{"compound": "BaRuO4", "space_group": "I41/a", "system": "on the lattice of CaRuO4", "method": "MS1", "net moment [μB/atom]": 0.33}
{"compound": "orthorhombic ZrCrSi4C6", "space_group": "Pmm2, orthorhombic", "system": "uniaxially strained by -2% along [001]", "method": "DFT-PBEsol", "net moment [μB/atom]": 0.06}
{"compound": "TaNbMn2Cr2", "space_group": "Imm2", "system": "on the lattice of TaNbV2Cr2", "method": "v2-sregTM", "net moment [μB/atom]": 0.43}
{"compound": "tetragonal PdFeCl4 (palladium iron chloride)", "space_group": "I-4, tetragonal", "system": "↑↑ spin arrangement", "method": "rMS-RPBEl", "net moment [μB/atom]": 0.67}
{"compound": "TmInTe2", "space_group": "R-3m", "method": "hybrid DFT (HSE06)", "net moment [μB/atom]": 0.33}
{"compound": "Co2PtCu4Al3", "space_group": "P3m1", "method": "r2SCAN+rVV10", "net moment [μB/atom]": 0.33}
{"compound": "tetragonal Ta-Co compound TaCo", "space_group": "P4/mmm, tetragonal", "method": "LAK", "remark": "not the ground state", "net moment [μB/atom]": 0.96}
{"compound": "Co4Pt5Cu", "space_group": "P4/mmm", "system": "+3% biaxial strain in the (001) plane", "method": "DFT (r2SCAN)", "net moment [μB/atom]": 1.04}
{"compound": "cubic Np3Se4 (neptunium selenide)", "space_group": "I-43d, cubic", "system": "uniaxially strained by +2.4% along [001]", "method": "DFT (LDA)", "net moment [μB/atom]": 1.85}
{"compound": "hexagonal Eu2AgAuAs2 (europium silver gold arsenide)", "space_group": "P-6m2, hexagonal", "system": "+3% [1-100] uniaxial strain, lateral dimensions fixed", "method": "DFT-PBEsol", "net moment [μB/atom]": 2.33}
{"compound": "monoclinic Co-Ni-Cu compound Co2NiCu", "space_group": "P21/m, monoclinic", "system": "uniaxially strained by -3% along [100]", "method": "hybrid DFT (HSE06)", "remark": "doubtful: the cells may be in different spin or electronic states, so their differences needn't come from the stated change", "net moment [μB/atom]": 1.16}
{"compound": "monoclinic Ca2CuWO6 (calcium copper tungsten oxide)", "space_group": "C2/m, monoclinic", "system": "cell parameters taken from Sr2CuWO6", "method": "DFT-PBEsol", "net moment [μB/atom]": 0.10}